trigonal LiTlZrBr6 (P-31c, no. 163)
functional: HSE
calculated band gap: 2.96 eV

Ag3TaS4 (Pmn21)
functional: HSE
calculated band gap: 2.42 eV

HfZr4Rh (C2/m)
functional: r²SCAN
calculated band gap: 0.00 eV

monoclinic Ba3Ca2Au4 (C2/m, no. 12)
functional: r²SCAN
calculated band gap: 0.00 eV

orthorhombic In2IrO6 (Pnnm, no. 58)
functional: HSE
calculated band gap: 1.70 eV

monoclinic AgTeS2Br (P21/m, no. 11)
functional: HSE
calculated band gap: 0.13 eV

monoclinic Na2CuF4 (P21/c, no. 14)
functional: HSE
calculated band gap: 5.43 eV

tetragonal YCoPdGe2 (I-4m2, no. 119)
functional: HSE
calculated band gap: 0.00 eV

triclinic BaAgHgF6 (P1, no. 1)
functional: r²SCAN
calculated band gap: 1.32 eV

triclinic C11H12N2O4S (P-1, no. 2)
functional: HSE
calculated band gap: 3.84 eV

LiNbO3 (C2/m)
functional: r²SCAN
calculated band gap: 4.08 eV
experiment: LiNbO3 (trigonal, R3c): band gap 4.2 eV (single crystal)

tetragonal KSrZn2F8 (I-4, no. 82)
functional: r²SCAN
calculated band gap: 0.00 eV

TbAsO4 (I41/amd)
functional: HSE
remark: 4f levels left out
calculated band gap: 6.08 eV

LiSr3BiO6 (C2/c)
functional: r²SCAN
calculated band gap: 2.68 eV

orthorhombic ScZr2Zn2 (Cmcm, no. 63)
functional: r²SCAN
calculated band gap: 0.00 eV

triclinic C30H26CuN4O4 (P-1, no. 2)
functional: r2SCAN+rVV10
calculated band gap: 1.90 eV

rhombohedral Rb2Ga(IO3)6 (R-3, no. 148)
functional: HSE
calculated band gap: 0.00 eV

WMo2Cr3 (Cmmm)
functional: r²SCAN
calculated band gap: 0.00 eV

tetragonal SrSeO4 (I41/a, no. 88)
functional: HSE
calculated band gap: 5.87 eV

cubic Cs2ZnGeCl6 (Fm-3m, no. 225)
functional: HSE
calculated band gap: 2.74 eV

CaYZn (I4mm)
functional: r²SCAN
calculated band gap: 0.00 eV

orthorhombic CoPt4Cu2 (Cmmm, no. 65)
functional: r²SCAN
calculated band gap: 0.00 eV

tetragonal Y2TiNi3Ge4 (P-4m2, no. 115)
functional: HSE
calculated band gap: 0.00 eV

monoclinic Li4BiScO6 (C2, no. 5)
functional: HSE
calculated band gap: 3.65 eV